DFT results

| Formula | Symmetry | Case | Method | Remark | Result |
|---|---|---|---|---|---|
| AuAs | Imma | on the lattice of AuP | OFR2 | - | near-Fermi-level density of states (DOS, window half-width ≈ 0.2 eV) 0.023 states/eV per atom |
| InGa3AsBi3 | R3m, #160 | - | OFR2 | - | near-Fermi-level density of states (DOS, window half-width ≈ 0.2 eV) 0.124 states/eV per atom |
| TaZr2Mn | Immm, #71 | at the lattice parameters of TaNb2Mn | LDA | - | near-Fermi-level density of states (DOS, window half-width ≈ 0.2 eV) 0.949 states/eV per atom; average Fermi velocity 3.733 10⁵ m/s |
| TaRuNi4 | F-43m | - | GGA-PBEsol | doubtful: the average over energy may be far from the value at the Fermi level itself, and can even change the other way | near-Fermi-level density of states (DOS, window half-width ≈ 0.2 eV) 1.112 states/eV per atom |
| CrB-type titanium monoboride | - | - | HSE | - | near-Fermi-level density of states (DOS, window half-width ≈ 0.2 eV) 0.335 states/eV per atom; average Fermi velocity 5.847 10⁵ m/s |
| La2N | P4/mmm, #123 | at the lattice parameters of La2O | LDA | - | near-Fermi-level density of states (DOS, window half-width ≈ 0.2 eV) 0.691 states/eV per atom; average Fermi velocity 5.151 10⁵ m/s |
| Pb3Zn2SeTe4 | R3m, #160 | - | HSE | - | near-Fermi-level density of states (DOS, window half-width ≈ 0.2 eV) 0.042 states/eV per atom |
| ZrAgGa2 | P4/mmm, #123 | - | HSE | - | near-Fermi-level density of states (DOS, window half-width ≈ 0.2 eV) 0.279 states/eV per atom; average Fermi velocity 7.775 10⁵ m/s |
| Ta4Nb2C3 | P31m, #157 | - | LDA | - | near-Fermi-level density of states (DOS, window half-width ≈ 0.2 eV) 0.288 states/eV per atom |
| YZr2 | R-3m, #166 | - | GGA-PBEsol | - | near-Fermi-level density of states (DOS, window half-width ≈ 0.2 eV) 1.359 states/eV per atom; average Fermi velocity 2.769 10⁵ m/s; intraband plasma frequency ω_p (isotropic average) 3.867 eV; unscreened plasma energy in the basal plane 3.890 eV; ρ × λ (directional average) 10.80 10⁻¹⁶ Ω m²; in-plane ρ_0 × λ (⊥ c) 10.76 10⁻¹⁶ Ω m² |
| 1T-VSe2 | P-3m1 | -2% uniaxial strain along [0001] | LDA | - | near-Fermi-level density of states (DOS, window half-width ≈ 0.2 eV) 0.754 states/eV per atom; average Fermi velocity 3.198 10⁵ m/s; largest local magnetic moment (spin contribution) 0.000 Bohr magnetons |
| Ni3Sn-type La3Al | - | - | MS0 | - | near-Fermi-level density of states (DOS, window half-width ≈ 0.2 eV) 1.025 states/eV per atom |